DFT results

amorphous mixed oxide of indium, gallium and zinc in the atomic proportions 2:1:2, defect-free, melt-quenched sample 6 | LAK ΔSCF on r2SCAN geometries (remark: such values missed their lab check; a learned potential made the glass) | change in the mean binding-energy difference O 1s less In 3d (relative to crystalline In2O3): 0.06 eV | change in the mean binding-energy difference O 1s less Ga 2p (relative to crystalline β-Ga2O3): -0.31 eV | change in the mean binding-energy difference O 1s less Zn 2p (relative to crystalline ZnO): -0.29 eV
amorphous In-Zn oxide (In:Zn = 2:1), defect-free, quenched sample 8 | r2SCAN ΔSCF (remark: such values missed their lab check; a learned potential made the glass) | change in the mean binding-energy difference O 1s less In 3d (relative to crystalline In2O3): -0.05 eV | change in the mean binding-energy difference O 1s less Zn 2p (relative to crystalline ZnO): -0.42 eV
amorphous indium zinc oxide with an atomic In:Zn ratio of 1:5, defect-free, melt-quenched sample 3 | HSE06 ΔSCF on r2SCAN geometries (remark: such values missed their lab check; a learned potential made the glass) | change in the mean binding-energy difference O 1s less In 3d (relative to crystalline In2O3): -0.02 eV | change in the mean binding-energy difference O 1s less Zn 2p (relative to crystalline ZnO): -0.39 eV
amorphous mixed oxide of indium, gallium and zinc in the atomic proportions 1:2:1, no defects | HSE06 ΔSCF on r2SCAN geometries (remark: such values missed their lab check; a learned potential made the glass) | change in the mean binding-energy difference O 1s less In 3d (relative to crystalline In2O3, highest of 8 quenched samples): 0.31 eV | scatter (1σ) of the change in the mean binding-energy difference O 1s less In 3d (over 8 quenched samples): 0.09 eV | change in the mean binding-energy difference O 1s less Zn 2p (relative to crystalline ZnO, mean over 8 quenched samples): -0.23 eV | change in the mean binding-energy difference O 1s less Zn 2p (relative to crystalline ZnO, lowest of 8 quenched samples): -0.32 eV | change in the mean binding-energy difference O 1s less Zn 2p (relative to crystalline ZnO, highest of 8 quenched samples): -0.13 eV | scatter (1σ) of the change in the mean binding-energy difference O 1s less Zn 2p (over 8 quenched samples): 0.07 eV